Computed values

Q: What does PBEsol give for Ca4GeSTe4 in I4, no. 79?
A: The lowest photon energy hν with α ≥ 10 μm⁻¹ is 2.472 eV, the reflectance at 589 nm is 32.72 %, the real refractive index (589 nm) is 3.668, the k at 589 nm is 0.129, the real refractive index (193 nm) is 1.469 and the k at 193 nm is 2.148.

Task: estimate the SCAN0 result for BeCu2SnS4 in C2.
Answer: lowest photon energy hν with α ≥ 10 μm⁻¹ 3.189 eV, reflectance at 589 nm 21.28 %, real refractive index (589 nm) 2.713, k at 589 nm 0.000, real refractive index (193 nm) 2.994 and k at 193 nm 1.094

Task: estimate the r2SCAN+rVV10 result for beta-OsP4 in P-1, no. 2.
Answer: lowest photon energy hν with α ≥ 10 μm⁻¹ 2.131 eV, reflectance at 589 nm 42.11 %, real refractive index (589 nm) 4.654, k at 589 nm 0.435, real refractive index (193 nm) 2.293 and k at 193 nm 3.078

Q: What does r2SCAN give for lutetium scandium indium fluoride (LuScInF7) in Immm, no. 71?
A: The lowest photon energy hν with α ≥ 10 μm⁻¹ is 4.798 eV, the reflectance at 589 nm is 6.799 %, the real refractive index (589 nm) is 1.705, the k at 589 nm is 0.000, the real refractive index (193 nm) is 1.026 and the k at 193 nm is 0.540.

Task: estimate the PBEsol result for I substituting for Cl (site 1 of 2) in Cs2NiBrCl5 in I4mm (20% I).
Answer: lowest photon energy hν with α ≥ 10 μm⁻¹ 1.321 eV, real refractive index (193 nm) 2.239 and k at 193 nm 0.357

Q: What does HSE06+D3 give for hafnium titanium platinum sulfide (Hf2TiPtS8) in P2/m, no. 10?
A: The lowest photon energy hν with α ≥ 10 μm⁻¹ is 1.855 eV, the reflectance at 589 nm is 29.75 %, the real refractive index (589 nm) is 3.183, the k at 589 nm is 0.790, the real refractive index (193 nm) is 2.147 and the k at 193 nm is 1.092.

Q: What does r2SCAN give for yttrium copper tin sulfide (YCuSnS3) in Ama2, no. 40?
A: The lowest photon energy hν with α ≥ 10 μm⁻¹ is 2.648 eV, the reflectance at 589 nm is 29.76 %, the real refractive index (589 nm) is 3.400, the k at 589 nm is 0.046, the real refractive index (193 nm) is 1.874 and the k at 193 nm is 2.008.

Task: estimate the PBEsol result for lithium gallium sulfide (LiGaS2) in I-42d, no. 122.
Answer: lowest photon energy hν with α ≥ 10 μm⁻¹ 3.590 eV, reflectance at 589 nm 18.68 %, real refractive index (589 nm) 2.522, k at 589 nm 0.000, real refractive index (193 nm) 2.279 and k at 193 nm 1.722

Task: estimate the r2SCAN result for beryllium zinc mercury telluride (BeZn2Hg2Te5) in Pm, no. 6.
Answer: lowest photon energy hν with α ≥ 10 μm⁻¹ 2.061 eV, reflectance at 589 nm 33.64 %, real refractive index (589 nm) 3.681, real refractive index (193 nm) 1.593 and k at 193 nm 2.350

Task: estimate the M06-SX result for Mg2SeTe in P4/mmm, no. 123.
Answer: lowest photon energy hν with α ≥ 10 μm⁻¹ 3.855 eV, reflectance at 589 nm 21.13 %, real refractive index (589 nm) 2.701, k at 589 nm 0.008, real refractive index (193 nm) 2.398 and k at 193 nm 2.055

Q: What does HSE06 give for scandium indium tungsten oxide (ScInW2O8) in P-3m1, no. 164?
A: The lowest photon energy hν with α ≥ 10 μm⁻¹ is 5.469 eV, the reflectance at 589 nm is 9.061 %, the real refractive index (589 nm) is 1.861, the k at 589 nm is 0.000, the real refractive index (193 nm) is 2.417 and the k at 193 nm is 0.553.

Q: What does GW (G₀W₀@HSE06) give for Ag2GeS4Sr in I222, no. 23?
A: The lowest photon energy hν with α ≥ 10 μm⁻¹ is 3.589 eV, the reflectance at 589 nm is 18.86 %, the real refractive index (589 nm) is 2.535, the k at 589 nm is 0.011, the real refractive index (193 nm) is 2.631 and the k at 193 nm is 1.267.

Q: What does HSE06 give for bismuth scandium oxide (Bi3ScO6) in R-3, no. 148?
A: The lowest photon energy hν with α ≥ 10 μm⁻¹ is 4.026 eV, the reflectance at 589 nm is 16.88 %, the real refractive index (589 nm) is 2.395, the k at 589 nm is 0.000, the real refractive index (193 nm) is 2.308 and the k at 193 nm is 1.672.

Q: What does HSE06 give for intermetallic LiTiIrSn in F-43m, no. 216?
A: The lowest photon energy hν with α ≥ 10 μm⁻¹ is 2.220 eV, the reflectance at 589 nm is 44.81 %, the real refractive index (589 nm) is 5.048, the k at 589 nm is 0.075, the real refractive index (193 nm) is 2.510 and the k at 193 nm is 2.303.

Task: estimate the HSE06 result for orthorhombic Bi2O5Si in Cmc21, no. 36.
Answer: lowest photon energy hν with α ≥ 10 μm⁻¹ 5.494 eV, reflectance at 589 nm 13.03 %, real refractive index (589 nm) 2.130, k at 589 nm 0.000, real refractive index (193 nm) 2.593 and k at 193 nm 1.271

Task: estimate the mBJ result for ZnCd4Se2S3 in C2.
Answer: lowest photon energy hν with α ≥ 10 μm⁻¹ 3.777 eV, reflectance at 589 nm 16.05 %, real refractive index (589 nm) 2.337, k at 589 nm 0.000, real refractive index (193 nm) 2.599 and k at 193 nm 1.583